When Cu-doped Σ11 (332)[1-10] symmetric tilt grain boundary in bcc Mo (substitutional at the most compressed Mo site, one solute per 0.93 nm²) is calculated with DFT (r2SCAN) (remark: this method missed its lab check), the E_seg vs. substitutional solute in bulk Mo (E_seg < 0: segregation favored) is -0.13 eV.